N4NbTiV2 in P3m1, trigonal was studied in PET-OMat-S (machine-learned potential), where its bulk modulus equals 236 GPa.

Se4SrY2 in Fd-3m, cubic was studied in DFT-PBEsol, where its volume per atom equals 31.3 Å³/atom.